orthorhombic Y<sub>2</sub>Sc<sub>2</sub>BiSe<sub>3</sub> (space group Cmmm) by LDA -> DOS near E<sub>F</sub> (about ±0.2 eV) 0.512 states/eV per atom
Na2Zn2GeSn (space group P-6m2) by r2SCAN -> DOS near E<sub>F</sub> (about ±0.2 eV) 0.308 states/eV per atom
CoPt3Ni2Si3 (space group Imm2), +1% uniaxial strain along [001] by r2SCAN -> DOS near E<sub>F</sub> (about ±0.2 eV) 0.640 states/eV per atom, strain energy 0.750 meV/atom, σ<sub>uniaxial</sub> (tensile > 0) 1.617 GPa
orthorhombic VHf<sub>2</sub>TaSi<sub>4</sub> (space group Pmmm), under 12 GPa by r2SCAN -> DOS near E<sub>F</sub> (about ±0.2 eV) 0.415 states/eV per atom
rhombohedral AgCu<sub>2</sub>Al<sub>4</sub> (space group R-3m), under 2 GPa by OFR2 -> DOS near E<sub>F</sub> (about ±0.2 eV) 0.276 states/eV per atom
Co2CuIn2 (space group I4/mmm), -1.2% uniaxial strain along [100] by r2SCAN -> DOS near E<sub>F</sub> (about ±0.2 eV) 0.631 states/eV per atom, spin polarization P close to the Fermi level -65.96 %, largest single-site spin moment (m<sub>max</sub>) 1.771 μB
InGaNSb (space group P3m1) by HSE06 -> DOS near E<sub>F</sub> (about ±0.2 eV) 0.216 states/eV per atom
Hf<sub>2</sub>InC MAX phase by PBEsol -> DOS near E<sub>F</sub> (about ±0.2 eV) 0.246 states/eV per atom
orthorhombic CaMn<sub>2</sub>C<sub>2</sub> (space group Fddd), without spin polarization by LDA -> DOS near E<sub>F</sub> (about ±0.2 eV) 1.119 states/eV per atom
tetragonal Hf<sub>2</sub>Si (space group I4/mcm), uniaxially strained by -1.5% along [100] by SCAN -> DOS near E<sub>F</sub> (about ±0.2 eV) 0.390 states/eV per atom
cubic BaSb (space group Fm-3m) by SCAN+rVV10 -> DOS near E<sub>F</sub> (about ±0.2 eV) 1.537 states/eV per atom, Fermi-surface average of v<sub>F</sub> 3.725 10⁵ m/s, E − E(P-62m) 357.4 meV/atom
HfTiMoPd (space group P4mm), +3.6% biaxial strain in the (001) plane, other dimensions held by GAM -> DOS near E<sub>F</sub> (about ±0.2 eV) 0.826 states/eV per atom, Fermi-surface average of v<sub>F</sub> 3.413 10⁵ m/s, strain energy 43.06 meV/atom, avg. in-plane stress (+ = tension) 11.03 GPa